First-principles data

GGA-PBEsol run on Mg₄Nb₂O₉ (P321, no. 150), P321-type order, 50% pairs of dissimilar atoms finished: energy relative to the ordered P3̄c1 structure = 139.0 meV per atom